DFT results

According to HSE06-D3(BJ) on r2SCAN+rVV10 geometries, an antiparallel bilayer of Bi2Se3 in AbCaB BaCbA stacking (site order: bottom to top, uppercase = anion) (remark: not checked against measurements; sensitive to the layer spacing, which this method didn't relax) has an energy relative to AbCaB CbAcB stacking of 187.67 meV per unit cell.